First-principles data

| Crystal | Symmetry | Case | Functional | Remark | Result |
|---|---|---|---|---|---|
| H-covered 4H-SiC(0001) | - | reaction SiH2(g) + H* → SiH3* (insertion in a surface bond) at a surface Si atom, 0.98 nm² cell | r2SCAN+rVV10 | not checked against measurements; no saddle was found | Ea (relative to the path's starting point) 0.00 eV |
| gallium(III) arsenide | No. 216 | Ge_Ga at the (110) APB, after sliding sideways from the ideal structure, charge +1, relative to its site in the bulk | r2SCAN (VASP) | not checked against measurements | site energy at 0.9 Å from the fault center with 1 Ga and 3 As neighbors -0.381 eV; E_seg (3.0 Å from the fault midplane, coordinated by 4 As) 0.032 eV; E_seg (5.0 Å from the fault midplane, coordinated by 4 As) -0.021 eV; E_seg (7.0 Å from the fault midplane, coordinated by 4 As) 0.022 eV |
| reaction Mo(PhEt)2(g) + 22 CH3CH(CH3)OH(g) → Mo(s) + 22 CH3C(CH3)O(g) + 16 CH4(g) | - | PhEt: ethylbenzene | rev-vdW-DF2 | this method missed its lab check, putting depositions too far uphill | ZPE-uncorrected reaction energy (electronic energies only) -0.19 eV; ΔG_rxn (200 °C, each gas at 1 bar) -14.80 eV; ΔG_rxn (300 °C, each gas at 1 bar) -17.38 eV; ΔG_rxn (400 °C, each gas at 1 bar) -19.95 eV |
| RP Ca3Ti2O7 | - | stress-free | HSE06 on r2SCAN+rVV10 geometries | not checked against measurements | energy relative to 2 perovskite CaTiO3 + 1 rock-salt CaO 52.3 meV per formula unit |
| bare TiN(100) surface versus an amorphous SiO2 surface with 4.1 OH per nm² | - | initial uptake of bis(tert-butylimido)bis(dimethylamido)molybdenum after the inhibitor aniline (100 Pa; a layer with a one-molecule gap in each cell wherever it stays), precursor at 10 Pa | transition-state theory on r2SCAN+rVV10 (no better than guessing on published processes) | this method missed its lab check on sticking probabilities; first steps on ideal surfaces, not a film's selectivity; one patch of a glass that a learned potential made; the slab has a lower form; this approach missed its lab check on selectivity; uptake on SiO2 may be too high; uptake on TiN(100) is rough | base-10 logarithm of the TiN(100)-to-SiO2 uptake rate ratio at 150 °C -25.0; base-10 logarithm of the TiN(100)-to-SiO2 uptake rate ratio at 250 °C -21.5; base-10 logarithm of the TiN(100)-to-SiO2 uptake rate ratio at 350 °C -19.1 |
| polar orthorhombic Hf0.25Zr0.75O2 with Ce substituting for 6.25% of the cations | - | stress-free, one quasi-random Zr23Hf7Ce2O64 cell | HSE06 | not checked against measurements | calculated VBM–CBM gap (counting any defect levels) 4.11 eV |
| Sc/Nb co-doped orthorhombic Pbcn HfO2 with 6.25% Sc and 6.25% Nb on the cation sites | - | stress-free, one quasi-random Hf28Sc2Nb2O64 cell | r2SCAN+rVV10 | not checked against measurements | shortest axis of the pseudocubic unit cell 4.888 angstrom; intermediate pseudocubic lattice constant 5.194 angstrom; longest pseudocubic axis 5.709 angstrom |
| AuAl2 | Fm-3m | Au vacancy | RPBE + transition-state theory with r2SCAN vibrations | the same calculation in r2SCAN missed its lab check on diffusion in compounds | log10 of the defect diffusion coefficient in cm²/s at 300 °C -14.2 |